| formula | space group | system | expt. | theory | remark | result |
|---|---|---|---|---|---|---|
| Mg4Ni | I4/m | - | - | revTPSS | - | magnetic moment 0.00 μB/atom |
| NaRu2GeN | Cmcm | - | - | DFT (r2SCAN) | - | formation energy -0.14 eV/atom |
| NaCdBi(010) surface | Pnma | - | - | r²SCAN+rVV10 | - | work function 3.72 eV |
| CaPr7Nb8O32 | C2 | - | - | DFT (r2SCAN) | 4f moments left out; the magnetic order is undecided | magnetic moment 0.01 μB/atom |
| CaTi2SnO6 | Pmn21 | - | - | a search for surface states (r²SCAN) | may differ on a face or cut of like energy | calculated semilocal surface band gap 1.41 eV |
| Li2HgSiSe4 | I-42m | - | - | r²SCANh | - | calculated least direct gap 2.33 eV; calculated band gap with spin-orbit coupling 2.19 eV; density 4.85 g/cm³; energy above competing phases -14 meV/atom |
| AuZnGa | F-43m | (211) surface | - | DFT (r2SCAN) | perhaps lowered by a distortion | surface energy 0.83 J/m2 |
| ZnPdPt2O6 | Cmmm | neutral vacant oxygen site, in the oxygen-rich limit | - | DFT (r2SCAN) | - | formation energy 2.48 eV |
| cubic perovskite CaZrO3 | - | - | CaZrO3 (Pnma): formation enthalpy = -1766.9 kJ/mol, or -3.6625 eV/atom (298 K) | DFT (r2SCAN) | - | formation energy -3.40 eV/atom |
| Sc4TeS2 | Cmcm | - | - | DFT (PBEsol) | - | magnetic moment 0.00 μB/atom |
| Sr23Ca8MoO32 | P4/mmm | - | - | DFT (r2SCAN) | - | bulk modulus 98 GPa |
| Sr4IrO6 | R-3c | - | - | DFT (r2SCAN) | - | shear modulus 51 GPa; Young's modulus 133 GPa |
| FeCo2(11-20) surface | P-3m1 | - | - | DFT (r2SCAN) | - | surface energy 2.57 J/m2 |
| normal spinel Mg2TiO4 | - | - | - | DFT (r2SCAN) | - | magnetic moment 0.00 μB/atom |
| ε-Ag2V4O11 | - | - | - | hybrid DFT (HSE06) | - | density-of-states mass of the electrons in HSE06 3.87 mₑ; complexity factor of the electrons in HSE06 3.4; electron mass in HSE06, in the lightest direction 0.67 mₑ; least vertical distance from the electrons' band to the next, near its edge, in HSE06 1.14 eV; assured complexity factor of the electrons in HSE06 3.4; assured density-of-states mass of the electrons in HSE06 3.87 mₑ |
| ScW7Mo24(111) surface | Fm-3m | - | - | DFT (r2SCAN) | - | surface energy 3.24 J/m2 |
| Lu4SiS3 | I4/mmm | - | - | r²SCAN+rVV10 | - | magnetic moment 0.00 μB/atom |
| AgGe3Te4 | Pm-3m | - | - | r²SCAN+rVV10 | - | density 6.76 g/cm³; energy above competing phases 44 meV/atom; cohesive energy 3.18 eV/atom; states at Fermi level 0.30 per eV per atom |
| Pd6PbBi | P4/mmm | interstitial hydrogen | - | DFT (r2SCAN) | - | binding energy of one added H atom -0.10 eV; volume that one added H atom takes up 1.7 Å³; change of the cell's net moment with one H atom added 0.00 μB |
| CsMo3Cl7(10-13) surface | P-31c | - | - | r²SCAN+rVV10 | perhaps lowered by a distortion | surface energy 0.21 J/m2 |
| CdZn4Te5(10-11) surface | P3m1 | - | - | r²SCAN+rVV10 | may be polar | surface energy 0.46 J/m2 |
| YbPtSb | F-43m | (331) surface | - | r²SCAN+rVV10 | - | surface energy 1.34 J/m2 |
| Ca5Sb2Te2 | C2/m | - | - | DFT (r2SCAN) | - | magnetic moment 0.00 μB/atom |
| Ag2SiTeS2 | Imm2 | - | - | r²SCAN+rVV10 | - | shear modulus 13 GPa; Young's modulus 37 GPa |
| TaCoB2(210) surface | Pnma | - | - | the study of adsorption in HSE06 (starting from r²SCAN's structures) | - | adsorption energy of H by HSE06 -0.87 eV; adsorption energy of N by HSE06 -1.25 eV; adsorption energy of H less that of N by HSE06 0.38 eV |
| Pd3AuGa4 | R3 | - | - | DFT (r2SCAN) | - | formation energy -0.53 eV/atom |
| La3CoGe3 | C2/m | - | - | DFT (r2SCAN) | - | bulk modulus 59 GPa |
| RuSi8As8S7 | P1 | - | - | r²SCAN+rVV10 | - | formation energy -0.25 eV/atom |
| BiSb3S6 | P21/m | - | - | r²SCAN+rVV10 | - | density 5.14 g/cm³; energy above competing phases 2 meV/atom; cohesive energy 3.29 eV/atom |
| YZr4Ru5(11-20) surface | R-3m | - | - | DFT (r2SCAN) | - | surface energy 2.21 J/m2 |
| Nb5W3(11-20) surface | R-3m | - | - | DFT (r2SCAN) | - | work function 4.59 eV |
| FeB-type YbCu | - | - | - | r²SCAN+rVV10 | - | magnetic moment 0.00 μB/atom |